compound & system & method & remark & result \\
\hline
OH-terminated amorphous Ta$_{2}$O$_{5}$ (4.7 OH nm⁻²) & N atom (in C4H12N2Ti; bonded to 2 C and Ti; one of 2 alike) of the adsorbed product of the step O-H* + O-Ti(NMe2)3* → (O)2Ti(NMe2)2* + HNMe2 (earlier: Ti(NMe2)4 binds at O-H and loses NMe2 as HNMe2), areal coverage of 0.79 per square nanometer & PBEsol ΔSCF on r2SCAN+rVV10 geometries & its lab check passed, but had no case like this; one small patch, and a learned potential made the glass; the surface is metastable, as it has a lower form; the product may have lower forms & N 1s binding energy (referenced to the vacuum level of the adsorbate-free surface, calibrated to one measured line) 402.47 eV \\
bare monoclinic-phase HfO$_{2}$ (001) substrate & N atom (bonded to H and 2 C, and to Hf of the surface) of intact adsorbed HNMe2, areal coverage of 0.95 per square nanometer & PBEsol ΔSCF on r2SCAN+rVV10 geometries & its lab check passed, but had no case like this; the surface is metastable, as it has a lower form & N 1s binding energy (referenced to the vacuum level of the adsorbate-free surface, calibrated to one measured line) 405.91 eV \\
bare Cu(111) & N atom (bonded to 2 C and Hf; N-C 1.45 to 1.46 Å, N-Hf 2.06 Å) of intact adsorbed Hf(NEtMe)4, coverage 0.67 per nm² & r2SCAN ΔSCF on r2SCAN+rVV10 geometries & its lab check passed, but had no case like this; the hole is probably overscreened in this small cell; a charge-transfer final state, so the main line may lie higher & N 1s binding energy (referenced to the Fermi level, calibrated to one measured line) 397.93 eV \\
bare Ge(100) slab with p(2×2) dimer buckling & N atom (in C4H10N; bonded to 2 C, and to Ge of the surface) of the adsorbed product of the step SiH2(NEt2)2 → SiH2(NEt2)* + NEt2*, areal coverage of 0.78 per square nanometer & HSE06 ΔSCF on r2SCAN+rVV10 geometries & its lab check passed, but had no case like this; the product may have lower forms & N 1s binding energy (referenced to the vacuum level of the adsorbate-free surface, calibrated to one measured line) 402.43 eV \\
a-SiO$_{2}$/a-InGaZnO$_{4}$ stack (model 2) & added N atom (bonded to 1 O at 1.45 Å, 1 Ga at 1.91 Å, 1 Zn at 1.96 Å and 1 In at 2.17 Å; 2.2 Å into the amorphous InGaZnO4 from the interface) at an O vacancy with added N (charge +1; 2.2 Å into the amorphous InGaZnO4 from the interface) in a stack & HSE06 ΔSCF & atoms' shifts narrowly missed their lab check; one small model of the interface; includes a wider rearrangement of the stack; atoms move off their sites & XPS binding energy of N 1s from the valence-band edge of amorphous InGaZnO$_{4}$, with single-line calibration to experiment 396.27 eV \\
bare, unpassivated NiSi(010) (space group No. 62, Pnma setting, b shortest) & N atom (in C6H18N3Sn; bonded to 2 C and Sn, and to Si of the surface; N-C 1.49 Å, N-Sn 2.30 Å, N-surface Si 1.89 Å) of reacted Sn(NMe2)4 (split into C6H18N3Sn (on Ni and Si) and C2H6N (on Si)), areal coverage of 0.44 per square nanometer & r2SCAN ΔSCF on r2SCAN+rVV10 geometries & its lab check passed, but had no case like this; the thin slab distorts; the surface is metastable, as it has a lower form; other products may be lower & N 1s binding energy (referenced to the Fermi level, calibrated to one measured line) 399.46 eV \\
pristine (0001) facet of α-phase Al$_{2}$O$_{3}$ & N atom (bonded to C and Ta) of intact adsorbed Ta(NtBu)(NEt2)3, areal coverage of 0.73 per square nanometer & PBEsol ΔSCF on r2SCAN+rVV10 geometries & its lab check passed, but had no case like this; partly dissociated, with a bond stretched by over 18% & N 1s binding energy (referenced to the vacuum level of the adsorbate-free surface, calibrated to one measured line) 402.46 eV \\
bare monoclinic-phase ZrO$_{2}$ ($\bar{1}$11) substrate & N atom (bonded to N) of intact adsorbed N2O, areal coverage of 0.75 per square nanometer & r2SCAN ΔSCF on r2SCAN+rVV10 geometries & its lab check passed, but had no case like this; less sure, as electrons probably drifted into a level that the hole pulls down & N 1s binding energy (referenced to the vacuum level of the adsorbate-free surface, calibrated to one measured line) 407.30 eV \\
adsorbate-free cubic-phase TaN(100) with structural distortion & surface N atom (bonded to H and Ta; 1.7 Å above the adsorbate-free surface's top heavy atom) beside reacted H2Se (split into HSe (on Ta) and H (on N)), areal coverage of 0.65 per square nanometer & r2SCAN ΔSCF on r2SCAN+rVV10 geometries & its lab check passed, but had no case like this; the thin slab distorts; the surface is metastable, as it has a lower form; the slab is probably too thin, so it may be 0.4 eV off; other products may be lower & N 1s binding energy (referenced to the Fermi level, calibrated to one measured line) 396.93 eV; ΔBE(N 1s) vs. the substrate peak -1.50 eV; initial-state contribution to the substrate-referenced nitrogen 1s binding-energy shift -2.13 eV; final-state term of ΔE$_{B}$(N 1s) relative to the substrate peak 0.63 eV \\
β-Si3N4(0001) with 6.0 NH2 and 6.0 NH per nm² & surface N atom (bonded to H and Si, and to Ta of the adsorbate; accepting an H bond from N, donating an H bond to N; level with the adsorbate-free surface's top heavy atom) beside the adsorbed product of the step N-Ta(NtBu)(NEt2)2* + NH3 → N-Ta(NtBu)(NH2)(NEt2)* + HNEt2 (earlier: Ta(NtBu)(NEt2)3 binds at N-H and loses NEt2 as HNEt2), coverage 0.67 per nm² & PBEsol ΔSCF on r2SCAN+rVV10 geometries & its lab check passed, but had no case like this; the product may have lower forms & N 1s binding energy (referenced to the vacuum level of the adsorbate-free surface, calibrated to one measured line) 400.89 eV; ΔBE(N 1s) vs. the substrate peak 0.34 eV \\
a-Al$_{2}$O$_{3}$-coated a-InGaZn$_{4}$O$_{7}$ & added N atom (bonded to 2 Ga at 1.90 Å, 1 Al at 1.90 Å and 1 Zn at 2.06 Å; 0.9 Å into the amorphous InGaZn4O7 from the interface) at an O vacancy with added N (charge -1; 0.9 Å into the amorphous InGaZn4O7 from the interface) in a stack & r2SCAN ΔSCF on HSE06 geometries & atoms' shifts narrowly missed their lab check; one small model of the interface & XPS binding energy of N 1s from the valence-band edge of amorphous InGaZn$_{4}$O$_{7}$, with single-line calibration to experiment 394.73 eV \\
bare GaN (10$\bar{1}$0) substrate & N atom (in C6H16NSi; bonded to 2 C and Si, and to Ga of the surface) of reacted SiH3(NiPr2) (split into C6H16NSi (on Ga and N) and H (on Ga)), areal coverage of 1.01 per square nanometer & PBEsol ΔSCF on r2SCAN+rVV10 geometries & its lab check passed, but had no case like this; other products may be lower & N 1s binding energy (referenced to the vacuum level of the adsorbate-free surface, calibrated to one measured line) 404.53 eV; ΔBE(N 1s) vs. the substrate peak 2.45 eV \\
bare Cu2O(111) & N atom (bonded to 2 C and Si) of intact adsorbed SiMe2(NMe2)2, coverage 0.81 per nm² & HSE06 ΔSCF on r2SCAN+rVV10 geometries & its lab check passed, but had no case like this; another termination may be more stable; the surface is metastable, as it has a lower form & N 1s binding energy (referenced to the vacuum level of the adsorbate-free surface, calibrated to one measured line) 404.06 eV \\
AlN(0001) with 0.75 F per top-layer Al atom & N atom (bonded to 2 C and Hf; one of 2 alike) of intact adsorbed Hf(NMe2)4, areal coverage of 1.00 per square nanometer & HSE06 ΔSCF on r2SCAN+rVV10 geometries & its lab check passed, but had no case like this; the slab has an unscreened polarization field; partly dissociated, with a bond stretched by over 18%; the slab's own field lowers the top's lines by roughly 0.55 eV against the substrate's; a bond of the surface opens & N 1s binding energy (referenced to the vacuum level of the adsorbate-free surface, calibrated to one measured line) 403.51 eV; ΔBE(N 1s) vs. the substrate peak 0.03 eV \\
hydroxylated (001) face of anatase-phase TiO$_{2}$ bearing 4.7 terminal OH groups per square nanometer & N atom (in C8H25N4Ti; bonded to H, 2 C and Ti; donating an H bond to O) of reacted Ti(NMe2)4 (turned into C8H25N4Ti (with H from the slab, on O)), areal coverage of 0.78 per square nanometer & r2SCAN ΔSCF on r2SCAN+rVV10 geometries & its lab check passed, but had no case like this; the real surface's full reconstruction is left out; other products may be lower & N 1s binding energy (referenced to the vacuum level of the adsorbate-free surface, calibrated to one measured line) 405.59 eV \\
bare Al(111) & N atom (in C6H18N3Sn; bonded to 2 C and Sn) of reacted Sn(NMe2)4 (split into C6H18N3Sn (on Al) and C2H6N (on Al)), coverage 0.91 per nm² & RPBE ΔSCF on r2SCAN+rVV10 geometries & its lab check passed, but had no case like this; other products may be lower; the hole is probably overscreened in this small cell; a charge-transfer final state, so the main line may lie higher & N 1s binding energy (referenced to the Fermi level, calibrated to one measured line) 397.74 eV \\
bare Si(100) slab with p(2×2) dimer buckling & N atom (bonded to 2 C and Zr; one of 2 alike) of intact adsorbed Zr(NEtMe)4, areal coverage of 0.42 per square nanometer & PBEsol ΔSCF on r2SCAN+rVV10 geometries & its lab check passed, but had no case like this; partly dissociated, with a bond stretched by over 18% & N 1s binding energy (referenced to the vacuum level of the adsorbate-free surface, calibrated to one measured line) 403.01 eV \\
hydroxylated wurtzite ZnO(0001) with a bridging OH density of 5.6 × 10¹⁴ cm⁻² & N atom (in C8H24N4Ta; bonded to 2 C and Ta, and to Zn of the surface) of the adsorbed product of the step O-H* + Ta(NMe2)5 → O-Ta(NMe2)4* + HNMe2, areal coverage of 0.92 per square nanometer & PBEsol ΔSCF on r2SCAN+rVV10 geometries & its lab check passed, but had no case like this; the slab has an unscreened polarization field; the slab's own field lowers the top's lines by roughly 0.2 eV against the substrate's; the product may have lower forms & N 1s binding energy (referenced to the vacuum level of the adsorbate-free surface, calibrated to one measured line) 401.17 eV \\
α-quartz SiO$_{2}$(10$\bar{1}$0) with 7.6 vicinal ≡Si-OH per nm² & N atom (in C5H16NSi, which has no bond to the surface; bonded to H, 2 C and Si; donating an H bond to O) of reacted SiMe3(NMe2) (turned into C5H16NSi (with H from the slab, with no bond to the surface)), areal coverage of 0.76 per square nanometer & PBEsol ΔSCF on r2SCAN+rVV10 geometries & its lab check passed, but had no case like this; other products may be lower & N 1s binding energy (referenced to the vacuum level of the adsorbate-free surface, calibrated to one measured line) 406.32 eV \\
hydroxylated (0001) surface of hexagonal La$_{2}$O$_{3}$ with 10.0 OH groups per nm² & N atom (in C4H13N2OZr; bonded to 2 C and Zr; accepting an H bond from O; one of 2 alike) of the adsorbed product of the step O-Zr(NMe2)3* + H2O → O-Zr(NMe2)2(OH)* + HNMe2 (earlier: Zr(NMe2)4 binds at O-H and loses NMe2 as HNMe2), areal coverage of 0.83 per square nanometer & r2SCAN ΔSCF on r2SCAN+rVV10 geometries & its lab check passed, but had no case like this; one of several forms of this termination; the surface is metastable, as it has a lower form; the product may have lower forms; a little less sure, as it converged slowly & N 1s binding energy (referenced to the vacuum level of the adsorbate-free surface, calibrated to one measured line) 400.88 eV \\
TiN(111)/Hf$_{0.5}$Zr$_{0.5}$O$_{2}$ (orthorhombic)/TiN(111) + 5.6 O/nm² & N atom (bonded to 6 Ti at 2.05 to 2.14 Å; 3.0 Å from the defect's centre; 1.1 Å into the electrode from the electrode's outer plane that the polarization points towards) at C on N's site (1.1 Å into the electrode from the electrode's outer plane that the polarization points towards) in a stack & r2SCAN ΔSCF & atoms' shifts narrowly missed their lab check; one small model of the interface; the oxide has a head-to-head domain wall & N 1s BE (vs. E$_{F}$, calibrated to one measured line) 397.54 eV; N 1s core-level shift relative to the mean binding energy inside the defect-free electrode 0.57 eV \\
Si$_{0.5}$Ge$_{0.5}$(100) passivated with OH on the Si end and H on the Ge end of every dimer, switching sides from one dimer to the next in the row & N atom (in C8H26N4Sn; bonded to 2 C and Sn) of reacted Sn(NMe2)4 (turned into C8H26N4Sn (with H2 from the slab, on Ge)), areal coverage of 0.82 per square nanometer & HSE06 ΔSCF on r2SCAN+rVV10 geometries & its lab check passed, but had no case like this; one random arrangement of the alloy; other products may be lower & N 1s binding energy (referenced to the vacuum level of the adsorbate-free surface, calibrated to one measured line) 402.48 eV \\
OH-terminated amorphous InGaZnO$_{4}$ (6.9 OH nm⁻²) & N atom (in C6H16N2Zr; bonded to 2 C and Zr; one of 2 alike) of the adsorbed product of the step O-H* + O-Zr(NEtMe)3* → (O)2Zr(NEtMe)2* + HNEtMe (earlier: Zr(NEtMe)4 binds at O-H and loses NEtMe as HNEtMe), areal coverage of 0.86 per square nanometer & PBEsol ΔSCF on r2SCAN+rVV10 geometries & its lab check passed, but had no case like this; one small patch, and a learned potential made the glass; the surface is metastable, as it has a lower form; the product may have lower forms & N 1s binding energy (referenced to the vacuum level of the adsorbate-free surface, calibrated to one measured line) 402.33 eV \\
bare TiN(100) & surface N atom (bonded to 5 Ti, and to Si of the adsorbate; 0.3 Å above the adsorbate-free surface's top heavy atom) beside intact adsorbed SiMe2Cl2, coverage 0.86 per nm² & RPBE ΔSCF on r2SCAN+rVV10 geometries & its lab check passed, but had no case like this; partly dissociated, with a bond stretched by over 18%; at best metastable, as a reacted form is lower & N 1s binding energy (referenced to the Fermi level, calibrated to one measured line) 397.51 eV; ΔBE(N 1s) vs. the substrate peak 0.29 eV \\